* amorphous Be0.5Lu0.5O1.07N0.12 on GaN: r2SCAN with hybrid band edges (remark: a learned potential made the glass; this method failed a lab check: barrier for electrons) electron barrier 1.82 eV
* AlAsP (P content 25%)–GaAs heterointerface (substrate: GaAs(001)): HSE06 + spin-orbit coupling electron barrier from the first layer into the second 0.035 eV, hole barrier from the first layer into the second -0.671 eV, computed first layer's gap 1.941 eV, computed second layer's gap 1.304 eV
* F-43m BP(110) on Pnma NdRhO3(100): r2SCAN+rVV10 with HSE06 band edges (remark: 4f levels left out) valence offset (film less substrate) 1.62 eV, conduction offset (film less substrate) 1.31 eV
* CoGa3(111) [P42/mnm] on a SmRh(111) [Pm-3m] substrate: r2SCAN+rVV10 work of separation 3.29 J/m², shortest distance across 2.39 Å, contact potential 0.37 eV
* NaTa0.5Nb0.5O3–La0.5Bi0.5InO3 heterointerface (substrate: BaTiO3(001)): a dielectric-dependent hybrid + spin-orbit coupling (remark: this method failed a lab check: barrier for electrons) electron barrier from the first layer into the second 1.047 eV
* P4/mbm Nb3B2(110) on Fddd TiSi2(010): r2SCAN+rVV10 work of separation 3.82 J/m², shortest distance across 2.01 Å, contact potential -0.60 eV
* film of CuSe2 on diamond(110): r2SCAN with HSE06 band edges (remark: this method failed its lab check) electron barrier 3.32 eV, hole barrier 1.98 eV
* SrRuO3(010) [Pnma] on top of BaTiO3(100) [Amm2]: r2SCAN+rVV10 with HSE06 band edges (remark: this method failed a lab check: a barrier's change between two metals on one substrate) electron barrier 1.17 eV, hole barrier 2.34 eV
* MgSiN2(100) [Pna21] on a SrZn2P2(10-11) [P-3m1] substrate: r2SCAN+rVV10 work of separation 1.07 J/m², shortest distance across 2.01 Å, interface dipole -0.05 eV
* crystalline Ni3W–ZrO2 interface, interfacial oxygen 4.5 nm⁻²: r2SCAN with HSE06 band edges (remark: a learned potential made the glass; doubtful) hole barrier 3.213 eV
* film of LaB6 on 3C-SiC(110): r²SCAN interface energy 2.65 J/m²
* CdGeAs2(110) [I-42d] covered by AgAlSe2(110) [I-42d]: r2SCAN+rVV10 with dielectric-dependent hybrid r2SCAN band edges (remark: not checked against measurements) valence offset (film less substrate) -1.25 eV, conduction offset (film less substrate) 1.08 eV
* WSi2 on Si(001), with segregated Au: r²SCAN interface energy 1.67 J/m²
* BaMoO4(001) [I41/a] covered by AgLaOS(001) [P4/nmm]: r2SCAN+rVV10 with HSE06 band edges valence offset (film less substrate) 3.69 eV, conduction offset (film less substrate) 0.56 eV
* Sr on Cd2SeTe(110): r2SCAN with HSE06 band edges (remark: this method failed a lab check: a barrier's change between two contacts on one III–V crystal; this method failed a lab check: a barrier's change between two nitrides or other such compounds on Si or Ge) electron barrier -0.50 eV, hole barrier 1.59 eV
* WSeTe on Mo0.5W0.5Se2: HSE06 with r2SCAN's spin-orbit shift computed lower sheet's gap 1.759 eV, computed upper sheet's gap 1.493 eV
* 4H-SiC channel with a Ba2Ga2O5 dielectric: r2SCAN with hybrid band edges (remark: a learned potential made the glass; this method failed a lab check: barrier for electrons) electron barrier 0.011 eV
* film of Hf5Si3 on Si(100), with interfacial Ir: r2SCAN with HSE06 band edges (remark: this method failed its lab check) electron barrier 0.34 eV, hole barrier 0.78 eV
* RbH(100) [Fm-3m] covered by PrScO3(101) [Pnma]: r2SCAN+rVV10 with HSE06 band edges (remark: 4f levels left out) valence offset (film less substrate) -1.04 eV, conduction offset (film less substrate) 1.12 eV
* Cu2ZnSiTe4(110) [I-42m] on a Cs2PtCl6(110) [Fm-3m] substrate: r2SCAN+rVV10 work of separation 0.24 J/m², shortest distance across 2.20 Å, interface dipole -0.20 eV
* interstitial H at the ZrB2(0001)/GaN(0001) interface, 2.85×10¹⁴ cm⁻²: r²SCAN (remark: the reference site may not be converged; a lone dopant may differ; an idealized interface; this method failed its lab check on Si and Ge) segregation energy (from the interior of GaN) -3.12 eV, segregation energy (from the interior of ZrB2) -1.85 eV, partition energy (inside ZrB2 less inside GaN) -1.28 eV
* HfO2(210) [Pca21] covered by CuAlO2(11-20) [P63/mmc]: r2SCAN+rVV10 with HSE06 band edges valence offset (film less substrate) 1.79 eV, conduction offset (film less substrate) -0.75 eV
* As_Si substitutional impurity at the MoSi2(110)∥Si(001) interface, 1.12×10¹⁴ cm⁻²: r²SCAN (remark: an idealized interface; this method failed its lab check) shift of the electron barrier (doped less clean) -0.05 eV
* Ir(001) in contact with LiTaO3(10−10) (lithium niobate type): r2SCAN+rVV10 with HSE06 band edges electron barrier 1.85 eV